Simulation summary

beta-Si3N4 [P63/m], Ge on N's site, on the N site with 3 Si neighbours at a mean 1.73 Å, net spin 0 μB at charge +1 and 1 μB at charge 0 / HSE06 (remark: one charge is never the lowest (negative U); from an extrapolated curve; such barriers missed their lab check, and real ones can be far lower) / classical capture barrier from the configuration-coordinate curves (electron capture at charge +1): 0.25 eV
bare W(110), MoO2Cl2 adsorbed on a full inhibitor layer of 3-hexyne (bound by hexyne → C6H9* + ½ H2; 3.4 per nm²), 1.48 nm² cell, gas at 10 Pa / transition-state theory on optB88-vdW//r2SCAN+rVV10 (remark: not checked against measurements; with estimated vibrations) / log10 of the equilibrium fractional coverage by the intact molecule, ignoring reactions (400 °C): -8.3
GaAs (gallium monoarsenide) [#216], ISF lying in the (111) plane, biaxially stretched by 2% in the plane / PBEsol on r2SCAN geometries / step in an electron's potential energy across the fault (going towards the cation face): 0.007 eV
Cl⁻ formation from gaseous InCl(NH2) by electron-induced ion-pair dissociation, leaving In(NH2)⁺ / ωB97M-V//ωB97X-D3(BJ) (remark: not checked against measurements) / thermochemical threshold energy at 0 K: 6.60 eV